- boron monoselenide [#160], two-dimensional structure, 1 layer thick: rVV10 energy of cleavage 0.36 J m⁻²
- palladium(IV) fluoride [#64], two-dimensional structure, thickness of 2 layers: rVV10 energy of cleavage 0.34 J m⁻²
- nickel monotelluride [#160], two-dimensional structure, thickness of 3 layers: r2SCAN+D3(BJ) energy of cleavage 0.64 J m⁻²
- SnZnS2 [#186], two-dimensional structure, thickness of 2 layers: r2SCAN+rVV10 energy of cleavage 0.95 J m⁻²
- Cu2TeBr6 [#148], two-dimensional structure, 1 layer thick: r2SCAN+D3(BJ) energy of cleavage 0.25 J m⁻²
- InGa3Se3S [Pm], sheet, 1 layer: rVV10 energy of cleavage 0.34 J m⁻²
- ordered In0.5Ga0.5Se [#156], two-dimensional structure, thickness of 3 layers: vdW-DF-cx energy of cleavage 0.25 J m⁻²
- TaWO4 [#8], two-dimensional structure, 1 layer thick: rVV10 energy of cleavage 0.44 J m⁻²
- YFBr2 [#194], two-dimensional structure, thickness of 3 layers: r2SCAN+D3(BJ) energy of cleavage 0.21 J m⁻²
- In3Ga3S2Te4 [Cm], sheet, 3 layers: rVV10 energy of cleavage 0.34 J m⁻²
- Nb3Se2 [I4/mmm], sheet, 2 layers: r2SCAN+D3(BJ) energy of cleavage 0.65 J m⁻²
- InSbSeTe2 [R-3m], sheet, 2 layers: HSE06+D3 energy of cleavage 0.24 J m⁻²
- WReSSe3 [#31], two-dimensional structure, 1 layer thick: r2SCAN+D3(BJ) (remark: doubtful: the cells may differ in a second way, such as a distortion that only some of them made, so their differences needn't come from the stated change) energy of cleavage 0.47 J m⁻²
- HfTi2Se6 [#162], two-dimensional structure, 1 layer thick: r2SCAN+rVV10 energy of cleavage 0.33 J m⁻²
- PtSn2Nb2S10 [#8], two-dimensional structure, thickness of 2 layers: PET-MAD-S 1.6+D3(BJ) (machine-learned potential) energy of cleavage 0.37 J m⁻²
- In4Ga2Te3Se3 [#8], two-dimensional structure, thickness of 2 layers: r2SCAN+rVV10 energy of cleavage 0.27 J m⁻²
- LaFI2 [P63/mmc], sheet, 1 layer: r2SCAN+D3(BJ) energy of cleavage 0.20 J m⁻²
- Y2CBr2 [#166], two-dimensional structure, 1 layer thick: HSE06+D3 energy of cleavage 0.19 J m⁻²
- HfTaV2S8 [P2/m], sheet, 1 layer: rev-vdW-DF2 energy of cleavage 0.40 J m⁻²
- HfZrS2Se2 [Pm], sheet, 1 layer: rVV10 energy of cleavage 0.38 J m⁻²
- Sb2SeTe2 [#11], two-dimensional structure, thickness of 3 layers: rVV10 energy of cleavage 0.41 J m⁻²
- ordered In0.5Ga0.5Te [#164], two-dimensional structure, thickness of 3 layers: rVV10 energy of cleavage 0.32 J m⁻²
- TeSeF [#2], two-dimensional structure, thickness of 3 layers: SevenNet-0+D3(BJ) (machine-learned potential) energy of cleavage 0.47 J m⁻²
- TaNbAgS4 [#156], two-dimensional structure, thickness of 2 layers: r2SCAN+D3(BJ)-ATM energy of cleavage 0.36 J m⁻²
- Mg2SeI2 [P-3m1], sheet, 3 layers: rVV10 energy of cleavage 0.29 J m⁻²
- InClBr2 [#1], two-dimensional structure, 1 layer thick: r2SCAN+rVV10 energy of cleavage 0.18 J m⁻²
- ZrSn3Se8 [#10], two-dimensional structure, thickness of 2 layers: rVV10 energy of cleavage 0.38 J m⁻²
- LaFAt2 [R3m], sheet, 4 layers: r2SCAN+D3(BJ) energy of cleavage 0.25 J m⁻²
- dibismuth tritelluride [#160], two-dimensional structure, 1 layer thick: r2SCAN+D3(BJ) energy of cleavage 0.31 J m⁻²
- NbWSSe3 [Pmn21], sheet, 3 layers: rVV10 energy of cleavage 0.51 J m⁻²
- AuSb2S2 [P21/m], sheet, 2 layers: rVV10 energy of cleavage 0.90 J m⁻²
- matlockite-type bismuth(III) oxybromide, two-dimensional structure, 1 layer thick: r2SCAN+D3(BJ) energy of cleavage 0.32 J m⁻²